## Ti2O (Pbcn)
r²SCAN results
heat of formation: -1.99 eV/atom

## VCoOsZn (P4/nmm)
r²SCAN results
theoretical E_gap: 0.00 eV

## rhombohedral Pt₂Sn₃Sb₃ (No. 148)
r²SCAN results
bulk modulus B0: 89 GPa

## hexagonal BaW₃N₆ (No. 193)
r²SCAN results
volume: 15.0 Å^3/atom

## rhombohedral GaAlGe₂Te₂ (No. 160)
r²SCAN results
heat of formation: -0.33 eV/atom

## monoclinic FeOCl·H₂O (No. 4)
r2SCAN+rVV10 results
largest atom-resolved magnetic moment: 3.49 μ_B
volume magnetization μ0M: 0.00 T
energetic preference for ferromagnetism over the lowest-lying alternative ordering: -333.7 meV per magnetic atom

## Ni2MnTeO6 (R3)
r2SCAN+U results
volume: 10.9 Å^3/atom

## tetragonal Mn₂RuPt₃Zn₂ (No. 123)
r²SCAN results
magnetic moment: 0.00 Bohr magnetons per atom